At the PBEsol level, Si: silicon with 3 B added and 2 Si removed, in charge state −1, structure 12c7f1 shows an energy from the start of 0.84 eV.

According to PBEsol, HfO2: polar orthorhombic HfO2 with 2 H added, in charge state +2, structure 2ea8aa has an energy from the start of -0.69 eV.

According to PBEsol, SiC: 4H-SiC with 3 C added and 1 Si removed, structure 8be9a0 has an energy from the start of -4.58 eV.

At the DFT-r2SCAN level, SiO2: α-quartz with 1 Al, 1 N and 1 H added, and 2 O and 1 Si removed, in charge state +2, structure 5cc724 shows an energy from the start of -1.75 eV.